First-principles data

As measured, CaAl2Si3O10·3H2O (Cc) has a formation enthalpy of -6063.1 kJ/mol for CaAl2Si3O10(H2O)3 (scolecite, 298 K).
Q: What does r2SCAN give for CaAl2Si3O10·3H2O [Cc]?
A: The enthalpy of formation is -2.4 eV/atom.

Task: estimate the r2SCAN result for Na3AmTa4O12 [Amm2].
Answer: enthalpy of formation -2.9 eV/atom

Q: What does r2SCAN give for Y5TiP6 [C2/m]?
A: The enthalpy of formation is -1.7 eV/atom.

Q: What does r2SCAN give for KNiAu3(CN)6 [P312]?
A: The enthalpy of formation is 0.1 eV/atom.

Q: What does r2SCAN give for Co2Ni4Pt3 [C2/m]?
A: The enthalpy of formation is -0.1 eV/atom.

Task: estimate the r2SCAN result for CoNi2Bi2S2 [C2/m].
Answer: enthalpy of formation -0.3 eV/atom

Q: What does r2SCAN give for Pd3SbP [P21/c]?
A: The enthalpy of formation is -0.4 eV/atom.

Task: estimate the r2SCAN+rVV10 result for Tl3Bi2ScSe6 [C2/m].
Answer: enthalpy of formation -0.8 eV/atom

Task: estimate the r2SCAN result for La3Pd3Zn8 [Immm].
Answer: enthalpy of formation -0.5 eV/atom

Q: What does r2SCAN give for Ba2SrNb5O15 [P4/mbm]?
A: The enthalpy of formation is -3.1 eV/atom.

Task: estimate the r2SCAN+U result for Ra2CmMoO6 [I4/mmm].
Answer: enthalpy of formation -2.9 eV/atom

Task: estimate the r2SCAN result for Zr3TiTe4 [Pmn21].
Answer: enthalpy of formation -0.9 eV/atom

Q: What does r2SCAN give for CsNpBS4 [P21/m]?
A: The enthalpy of formation is -1.4 eV/atom.

Task: estimate the r2SCAN result for KY(SeO3)2 [Pnma].
Answer: enthalpy of formation -1.9 eV/atom

Q: What does r2SCAN give for LaCu2Ag [Cmcm]?
A: The enthalpy of formation is -0.2 eV/atom.

Task: estimate the r2SCAN result for Zr2Nb4Ge3C3 [C2/c].
Answer: enthalpy of formation -0.7 eV/atom